DFT results

According to r2SCAN, Gd3InSi (space group Cmmm) has a density of 7.56 g/cc, a decomposition energy (negative if stable) of 37 meV atom⁻¹, a cohesion energy of 4.45 eV per atom and a density of states at the Fermi energy of 0.66 per eV per atom.
At the HSEsol level, a neutral Te vacancy in Ga2GeTe (space group I-42d) shows a M_tot(with vacancy) − M_tot(pristine) of 0.00 μ_B.
According to r2SCAN, Al4CoMg (space group Cmcm) (elements: metals) has a formation energy E_f of the most favorable swap defect between two different elements of 0.32 eV.
According to r2SCAN, Rb2WF6 (space group P-3m1) has a formation energy of -2.91 eV per atom.
According to r2SCAN+rVV10, Zn(C2H7ON4)(PO4) (space group P21/c) has a formation energy of -0.99 eV per atom.
At the r2SCAN+rVV10 level, Sc5SiSe4 (space group I4/m) shows a net spin moment of 0.00 Bohr magnetons per atom.
According to r2SCAN+rVV10, Bi12CsPd4 (space group Im-3) has a modulus of rigidity of 22 GPa and a tensile modulus of 60 GPa.
According to r2SCAN, GaSiTi (space group Cmcm) has a formation energy of -0.51 eV per atom.